Simulation summary

When Ni3In in Pm-3m is calculated with BEEF-vdW, the net moment is 0.2 μB/atom.
When tetragonal CoNiAg4 intermetallic in P4/mmm (keeping the CoNiCu4 lattice) is calculated with hybrid DFT (HSE06), the net moment is 0.4 μB/atom.
We ran revTPSS on orthorhombic VRuO4 (vanadium ruthenium oxide) in Cmmm (keeping the TaRuO4 lattice) and found that its net moment is 0.3 μB/atom.
We ran DFT (PBEsol) on BaRuF6 in R-3m and found that its net moment is 0.2 μB/atom.
When SrMoF6 in I4/m (+2% uniaxial strain along [110]) is calculated with DFT (PBEsol), the net moment is 0.2 μB/atom.
We ran vdW-DF-cx on hexagonal TaTi2N3 (tantalum titanium nitride) in P6_3mc (keeping the TaW2N3 lattice) and found that its net moment is 0.2 μB/atom.
We ran DFT (r2SCAN) on tetragonal PdNi2Ga intermetallic in P4/mmm and found that its net moment is 0.2 μB/atom.
When BaEuIr2Ge6 in Amm2 is calculated with optPBE-vdW, the net moment is 0.7 μB/atom.
When tetragonal Ru2Si3 (ruthenium silicide) in I4/mmm is calculated with hybrid DFT (HSE06), the net moment is 0.3 μB/atom.
We ran optB88-vdW+U+SOC on cubic Gd3AlC (gadolinium aluminum carbide) in Pm-3m (under biaxial strain of -3.6% in the (001) plane, other dimensions fixed) and found that its net moment is 4.2 μB/atom.
We ran TM on cubic VRhSb (vanadium rhodium antimonide) in F-43m and found that its net moment is 0.3 μB/atom.
We ran DFT-LDA on orthorhombic VCo2 intermetallic in Immm and found that its net moment is 0.4 μB/atom.
When rhombohedral GdInO3 (gadolinium indium oxide) in R-3c is calculated with PBEsol+SOC, the net moment is 1.4 μB/atom.
We ran vdW-DF on MnCoAl in P4/nmm and found that its net moment is 0.5 μB/atom.
We ran DFT-LDA on trigonal Zr3NiIn2 intermetallic in P-3m1 and found that its net moment is 0.0 μB/atom.
We ran HISS on tetragonal MnFeIn2 intermetallic in P4/mmm (remark: doubtful: it relaxed to a cell whose proportions differ from the given one's by over 8%) and found that its net moment is 1.7 μB/atom.
We ran HSE12s on NbMo2In9 in Fmmm and found that its net moment is 0.2 μB/atom.
When orthorhombic MoAu5 intermetallic in Cmmm is calculated with DFT (PBEsol) (remark: not the ground state), the net moment is 0.3 μB/atom.
We ran DFT (PBEsol) on tetragonal Hf2VRu intermetallic in P4/mmm (remark: not the ground state) and found that its net moment is 0.2 μB/atom.
We ran optB88-vdW on Cu2InO4 in I41/a and found that its net moment is 0.0 μB/atom.
When cubic GdPd2In intermetallic in Fm-3m is calculated with optB88-vdW+U, the net moment is 1.8 μB/atom.
We ran DFT-LDA on AcCuF6 in C2/m (at 10 GPa) and found that its net moment is 0.0 μB/atom.
We ran DFT (r2SCAN) on cubic W2MoCr intermetallic in Fm-3m (keeping the V2MoCr lattice) and found that its net moment is 0.0 μB/atom.
We ran PBEsol+SOC on tetragonal AgFeI4 (silver iron iodide) in I-4 (remark: not the ground state) and found that its net moment is 0.8 μB/atom.
We ran MS-PBEl on tetragonal CaFeO4 (calcium iron oxide) in I-4 (keeping the CaRuO4 lattice) and found that its net moment is 0.0 μB/atom.
We ran AM05 on tetragonal Mn3CuN (manganese copper nitride) in P-4m2 and found that its net moment is 0.0 μB/atom.
When cubic Pt6AuMn intermetallic in Fm-3m is calculated with WC (remark: not the ground state), the net moment is 0.6 μB/atom.
We ran HSE06+D3(BJ) on trigonal Re2SSeTe2 in P3m1 (remark: doubtful) and found that its net moment is 0.3 μB/atom.
We ran LDA+U+SOC on Ba2Eu2InGa3Al4 in I4mm and found that its net moment is 1.2 μB/atom.
We ran MS-B86bl on D019 Fe3Ga (under biaxial strain of +1.6% in the (10-10) plane, other dimensions fixed) and found that its net moment is 1.8 μB/atom.
When triclinic Sr2LaRuO6 (strontium lanthanum ruthenium oxide) in P-1 is calculated with mBJ (remark: not the ground state), the net moment is 0.3 μB/atom.
We ran DFT-LDA on trigonal Pt7Ni2 intermetallic in P-31m (P = 5 GPa) and found that its net moment is 0.3 μB/atom.